First-principles data

platinum tetrafluoride (PtF4) in Fdd2, 300 K; r2SCAN meta-GGA; frequency at 50% cumulative lattice thermal conductivity for 100 nm grains: 47 1/cm; frequency at 90% cumulative lattice thermal conductivity for 100 nm grains: 164 1/cm
Rb2CrF5 in Pnma, at 300 K; r2SCAN+U; frequency at 50% cumulative lattice thermal conductivity for 100 nm grains: 47 1/cm; frequency at 90% cumulative lattice thermal conductivity for 100 nm grains: 250 1/cm
Tb2O(SeO3)2 in P42/ncm, at 300 K; r2SCAN meta-GGA; frequency at 50% cumulative lattice thermal conductivity for 100 nm grains: 64 1/cm; frequency at 90% cumulative lattice thermal conductivity for 100 nm grains: 414 1/cm
CsErCdTe3 in Cmcm, at 300 K; r2SCAN+rVV10; frequency at 50% cumulative lattice thermal conductivity for 100 nm grains: 34 1/cm; frequency at 90% cumulative lattice thermal conductivity for 100 nm grains: 87 1/cm
Sr5TeSe4 in I4/m, 600 K; r2SCAN+rVV10; frequency at 50% cumulative lattice thermal conductivity for 100 nm grains: 66 1/cm; frequency at 90% cumulative lattice thermal conductivity for 100 nm grains: 107 1/cm
BaSr2Ca2F10 in I4/mmm, 300 K; r2SCAN meta-GGA; frequency at 50% cumulative lattice thermal conductivity for 100 nm grains: 82 1/cm; frequency at 90% cumulative lattice thermal conductivity for 100 nm grains: 236 1/cm
Ca2PtO4 in Cmmm, at 300 K; r2SCAN meta-GGA; frequency at 50% cumulative lattice thermal conductivity for 100 nm grains: 126 1/cm; frequency at 90% cumulative lattice thermal conductivity for 100 nm grains: 254 1/cm
Mn2CrVSe6 in R3, 300 K; r2SCAN meta-GGA; frequency at 50% cumulative lattice thermal conductivity for 100 nm grains: 61 1/cm; frequency at 90% cumulative lattice thermal conductivity for 100 nm grains: 132 1/cm
DySCl in P21/c, 300 K; r2SCAN meta-GGA; frequency at 50% cumulative lattice thermal conductivity for 100 nm grains: 58 1/cm; frequency at 90% cumulative lattice thermal conductivity for 100 nm grains: 230 1/cm
hexagonal perovskite Ba3MgSb2O9, 300 K; r2SCAN meta-GGA; frequency at 50% cumulative lattice thermal conductivity for 100 nm grains: 71 1/cm; frequency at 90% cumulative lattice thermal conductivity for 100 nm grains: 271 1/cm
UVO5 in Pbcm, at 300 K; r2SCAN+U; frequency at 50% cumulative lattice thermal conductivity for 100 nm grains: 82 1/cm; frequency at 90% cumulative lattice thermal conductivity for 100 nm grains: 286 1/cm
indium(III) bromide (InBr3) in C2/m, 600 K; r2SCAN+rVV10; frequency at 50% cumulative lattice thermal conductivity for 100 nm grains: 32 1/cm; frequency at 90% cumulative lattice thermal conductivity for 100 nm grains: 83 1/cm